Simulation summary

Formula, Symmetry, Case, Theory, Calculated band gap E_g [eV]
Ge2Sn2S3Te, Amm2, -, HSE06, 0.89
InGeS3, C2/m, -, HISS, 1.80
BaSeO4, I41/amd, cell parameters taken from SrSeO4, evGW@r2SCAN, 8.47
Ag3SiF7, Cm, -, HSE06, 2.85
Cd2ScIn3O8, R-3m, -, HSE06, 2.96
strontium gold antimonide (Sr2AuSb), I4/mmm, -, HSE06, 0.87
Cd6TeS5, Cm, -, PBEsol+D3, 0.46
barium nickel oxide (Ba3NiO4), R-3c, -, HSEsol, 3.37
Hf4RhIn intermetallic, P4/mmm, -, r2SCAN+rVV10, 0.00
ordered SnS0.5Te0.5, Pmn21, -, SCAN+rVV10, 0.47
Ag2ZnSiO4, Pc, biaxially strained by -1.5% in the (001) plane, revPBE0, 3.01
InAl3P2As2, Cm, -, PBEsol+D3(BJ), 1.38
hafnium zirconium molybdenum nitride (HfZr2MoN4), P2/m, -, HSE06, 0.00
Mo3TiC2Ge2, P3m1, cell parameters taken from Nb3TiC2Ge2, HSE06, 0.00
barium strontium lead selenide (Ba2SrPbSe4), P2/m, -, evGW0@r2SCAN, 3.21
RuNiZnGa, F-43m, -, rVV10, 0.00
thortveitite-type Sc2Ge2O7, -, biaxially strained by +1.5% in the (100) plane, DD-RSH-CAM, 7.96
ZrPtSSe3, Pm, -, HSE06+D3(BJ), 0.76
Ga2Al3N3P2, R3m, at 2.5 gigapascals, HSE06, 0.00
Rb2Pt3Te4, Fmmm, -, HSE06, 1.45
hafnium molybdenum titanium silicide (HfMoTi2Si4), Pm, -, r2SCAN+SOC, 0.00
gold aluminum telluride (AuAlTe2), I-42d, -, MS2, 0.66
HgZn3Se4, P-43m, -, LDA, 0.33
gadolinium gallium oxide (GdGa3O6), R3, -, LDA+U, 2.73